DFT results

| Compound | Space group | System | Theory | Result |
|---|---|---|---|---|
| In6PAs2Sb3 | Cm | -1% biaxial strain in the (100) plane | MACE-MPA-0 (machine-learned potential) | elastic strain energy 1.283 meV/atom; average in-plane stress (tensile positive) -0.793 GPa |
| Zr2S2SeTe | - | freestanding sheet, lattice parameters set to Mo2S2SeTe values | PBE | electronic DOS in a window of about ±0.2 eV centered on the Fermi energy 0.772 states/eV per atom |
| trigonal ZnCdSeTe | P3m1, No. 156 | (11-20) plane strained biaxially by +1% | PBEsol | mean atomic volume 28 Å³ per atom |
| hexagonal Be (beryllium) | P63/mmc, No. 194 | +1.6% biaxial strain parallel to (0001), zero out-of-plane strain | PBEsol | electronic DOS in a window of about ±0.2 eV centered on the Fermi energy 0.064 states/eV per atom; average in-plane stress (tensile positive) 5.239 GPa |